[r2SCAN] tetragonal PdCo₂La₄ (space group I-42d): E_f = -0.17 eV atom⁻¹
[r2SCAN+rVV10] trigonal Bi₂SnPbRb₂ (space group P3m1): energy above the convex hull = 16 meV/atom, cohesive energy (E_coh) = 2.57 eV atom⁻¹, theoretical density = 6.21 g/cc, energy of formation including the spin-orbit interaction = -0.347 eV atom⁻¹
[r2SCAN] Mn2VSe4 (space group C2/m): size of the V NMR quadrupolar coupling CQ = 2.32 MHz, highest zero-field quadrupole resonance frequency of the V nuclei = 0.478 MHz
[r2SCAN+rVV10] tetragonal Y₅GeBi₄ (space group I4/m): D(EF) = 0.26 per eV per atom